Calculated properties

[DFT-PBEsol] trigonal ZrSiC2 (space group No. 156), (11-20) surface plane, 8.2 Å film: mean distance to the nearest neighbour = 1.955 Å, distance between the film's outermost nuclei = 6.724 Å, shortest distance between two atoms = 1.764 Å
[PBE+D3(BJ)] Sb2AsClBr2 (space group Pmn21) (remark: doubtful: the cell's symmetry or starting geometry may have kept it from a lower structure): mean distance to the nearest neighbour = 2.763 Å
[DFT-PBEsol] CaCo2As2, (101) film, about 7 Å thick (on the ordered crystal's own axes), with Sb for the outermost As: mean distance to the nearest neighbour = 2.420 Å, height between the outermost atoms = 7.044 Å, distance from a replaced site to the nearest atom of the rest of the film = 2.373 Å
[DFT-r2SCAN] hexagonal BaAgAs (space group No. 194), (11-20) surface plane, 4.6 Å film: mean distance to the nearest neighbour = 2.778 Å, distance between the film's outermost nuclei = 2.177 Å, shortest distance between two atoms = 2.531 Å
[DFT-PBEsol] LaNi2Si2, (100) film, about 8 Å thick (on the ordered crystal's own axes), with Ca for the outermost La: mean distance to the nearest neighbour = 2.384 Å, height between the outermost atoms = 6.196 Å, distance from a replaced site to the nearest atom of the rest of the film = 3.025 Å
[PBE+D3(BJ)] monoclinic TiSnSe4 (space group No. 10), sheet, 2 layers: mean distance to the nearest neighbour = 2.592 Å, height between the outermost atoms = 9.192 Å, mean spacing of the layers = 6.008 Å
[DFT-PBEsol] hexagonal palladium monoselenide (space group No. 194), (10-10) surface plane, 6.6 Å film: mean distance to the nearest neighbour = 2.556 Å, distance between the film's outermost nuclei = 5.286 Å, shortest distance between two atoms = 2.549 Å
[DFT-PBEsol] monoclinic ScYO3 (space group No. 12), (1 0 0) surface plane, 11.6 Å film: mean distance to the nearest neighbour = 2.113 Å, distance between the film's outermost nuclei = 10.10 Å, shortest distance between two atoms = 1.981 Å
[DFT-PBE] hexagonal hafnium mononitride (space group No. 194), (10-10) surface plane, 10.9 Å film: mean distance to the nearest neighbour = 2.228 Å, distance between the film's outermost nuclei = 9.566 Å, shortest distance between two atoms = 2.181 Å
[DFT-PBEsol] L10 iron platinum, (1 1 0) surface plane, 5.7 Å film: mean distance to the nearest neighbour = 2.629 Å, distance between the film's outermost nuclei = 3.753 Å, shortest distance between two atoms = 2.617 Å
[DFT-PBE] 2H-zinc(II) sulfide, (11-20) surface plane, 3.8 Å film: mean distance to the nearest neighbour = 2.266 Å, distance between the film's outermost nuclei = 2.174 Å, shortest distance between two atoms = 2.266 Å
[DFT-PBEsol] B11 TiAg (space group No. 129), (1 0 0) surface plane, 5.7 Å film: mean distance to the nearest neighbour = 2.722 Å, distance between the film's outermost nuclei = 4.285 Å, shortest distance between two atoms = 2.636 Å